Simulation summary

Task: estimate the r2SCAN result for BaPF in Cmcm.
Answer: bulk modulus 50 GPa